At the DLPNO-CCSD(T)/CBS//B3LYP-D4 plus ωB97M-V/SMD solvation level, the reaction Br₂ + Si(OH)₂(SiH₃)₂ → SiBr(OH)₂(SiH₃) + SiH₃Br in aqueous solution (undissociated molecules at 1 mol/L in pure water, no explicit solvent) (remark: checked against only a few measurements) shows a Gibbs energy of reaction at 25 °C of -303.2 kJ/mol.

According to r2SCAN-D4/SMD//B3LYP-D4, the reaction SiF₃(NHSiF₃) + H₂O → SiF₃(NH₂) + SiF₃(OH) in aqueous solution (undissociated molecules at 1 mol/L in pure water, no explicit solvent) (remark: checked against only a few measurements) has a Gibbs energy of reaction at 25 °C of -53.9 kJ/mol.

At the ωB97M-V/C-PCM//B3LYP-D4 level, the reaction of H₂O₂ with Si(OH)₃(SiH(SiH₃)₂) in water to give H₂O and Si(OH)₃(OSiH(SiH₃)₂) (undissociated molecules at 1 mol/L in pure water, no explicit solvent) (remark: checked against only a few measurements) shows a Gibbs energy of reaction at 25 °C of -521.4 kJ/mol.

At the PBE0-D3(BJ)/SMD//B3LYP-D4 level, the aqueous reaction H2O2 + AlCl2(NH2)(H2O) → AlCl2(ONH2)(H2O) + H2O (undissociated molecules at 1 mol/L in pure water, no explicit solvent) (remark: checked against only a few measurements) shows a Gibbs energy of reaction at 25 °C of -93.2 kJ/mol.

According to LC-ωPBE-D3(BJ)/SMD//B3LYP-D4, the reaction CH₃C(O)OOH + Si(NH₂)₃(SiH₃) → CH₃COOH + Si(NH₂)₃(OSiH₃) in aqueous solution (undissociated molecules at 1 mol/L in pure water, no explicit solvent) (remark: checked against only a few measurements) has a Gibbs energy of reaction at 25 °C of -540.0 kJ/mol.

According to ωB97M-V/SMD//B3LYP-D4, the reaction HF + Si(NH₂)(SiH₃)₂(NHSiH₃) → SiH₃(NH₂) + SiF(NH₂)(SiH₃)₂ in aqueous solution (undissociated molecules at 1 mol/L in pure water, no explicit solvent) (remark: checked against only a few measurements; the continuum hydrates HF too weakly) has a Gibbs energy of reaction at 25 °C of -75.0 kJ/mol and an electronic energy of reaction of -66.9 kJ/mol.

At the DLPNO-CCSD(T)/CBS//B3LYP-D4 plus ωB97M-V/SMD solvation level, the aqueous reaction SiF3(CH2SiH3) + H2O2 → SiF3(OCH2SiH3) + H2O (undissociated molecules at 1 mol/L in pure water, no explicit solvent) (remark: checked against only a few measurements) shows a Gibbs energy of reaction at 25 °C of -300.7 kJ/mol.

At the r2SCAN-D4/SMD//B3LYP-D4 level, the aqueous reaction Si(CH3)2(CH2Cl)(OSiH3) + H2O → Si(OH)(CH3)2(CH2Cl) + SiH3(OH) (undissociated molecules at 1 mol/L in pure water, no explicit solvent) (remark: checked against only a few measurements) shows a Gibbs energy of reaction at 25 °C of 6.5 kJ/mol.

According to DLPNO-CCSD(T)/CBS//B3LYP-D4 plus ωB97M-V/SMD solvation, the reaction H₃PO₄ + Si(OH)₃(OGa(OH)₂(H₂O)) → P(O)(OH)₂(OGa(OH)₂(H₂O)) + Si(OH)₄ in water (undissociated molecules at 1 mol/L in pure water, no explicit solvent) (remark: checked against only a few measurements) has a Gibbs energy of reaction at 25 °C of -24.0 kJ/mol.

According to ωB97M-V/C-PCM//B3LYP-D4, the aqueous reaction H3PO4 + Si(OH)(GeH3)3 → H2O + Si(GeH3)3(OP(O)(OH)2) (undissociated molecules at 1 mol/L in pure water, no explicit solvent) (remark: checked against only a few measurements) has a Gibbs energy of reaction at 25 °C of 11.8 kJ/mol.

At the ωB97M-V/SMD//B3LYP-D4 level, the reaction H₂O₂ + Sn(OH)₃(NHSnF₃) → SnF₃(OOH) + Sn(OH)₃(NH₂) in aqueous solution (undissociated molecules at 1 mol/L in pure water, no explicit solvent) (remark: checked against only a few measurements) shows a Gibbs energy of reaction at 25 °C of 27.7 kJ/mol and an electronic energy of reaction of 36.7 kJ/mol.

According to LC-ωPBE-D3(BJ)/SMD//B3LYP-D4, the reaction H₂O₂ + Si(OSiH₃)₄ → Si(OOH)(OSiH₃)₃ + SiH₃(OH) in aqueous solution (undissociated molecules at 1 mol/L in pure water, no explicit solvent) (remark: checked against only a few measurements) has a Gibbs energy of reaction at 25 °C of 38.4 kJ/mol.

According to DLPNO-CCSD(T)/CBS//B3LYP-D4 plus ωB97M-V/SMD solvation, the aqueous reaction HCl + Sc(OH)2(NHScF(OH)(H2O))(H2O) → Sc(OH)2(NH2)(H2O) + ScFCl(OH)(H2O) (undissociated molecules at 1 mol/L in pure water, no explicit solvent) (remark: checked against only a few measurements) has a Gibbs energy of reaction at 25 °C of -114.2 kJ/mol.

According to PBE0-D3(BJ)/SMD//B3LYP-D4, the aqueous reaction CH3C(O)OOH + SiF3(CH2SiH3) → CH3COOH + SiF3(OCH2SiH3) (undissociated molecules at 1 mol/L in pure water, no explicit solvent) (remark: checked against only a few measurements) has a Gibbs energy of reaction at 25 °C of -283.9 kJ/mol.